Simulation summary

According to PBEsol+D3, CaSeF (space group C2/m) has a volume of 20 Å³ per atom.